First-principles data

crystal	space group	case	method	remark	result
Pb2CrMoO8	I-4m2	-	MACE-MPA-0 (machine-learned potential)	without LO-TO splitting	ω_max(Γ) 874 cm-1
trigonal PdNiSi	P3m1	+0.5% strain applied along the [1-100] axis	DFT-r2SCAN	doubtful: it relaxed to a cell whose proportions differ from the given one's by over 8%	density of states within about 0.2 eV of the Fermi energy 0.391 states/eV per atom; total energy per atom referenced to zero strain 0.131 meV per atom; longitudinal stress in uniaxial tension (+) or compression (−) 0.706 GPa
FeCo2NiB2	Fmm2	-3% biaxial strain in the (100) plane	WC	-	density of states within about 0.2 eV of the Fermi energy 0.911 states/eV per atom; spin polarisation near the Fermi level -48.58 %; maximum spin magnetic moment on a single atom 1.909 Bohr magnetons
PtRhAl4	P4/mmm	+1.5% uniaxial strain along [100]	DFT (LDA)	-	density of states within about 0.2 eV of the Fermi energy 0.424 states/eV per atom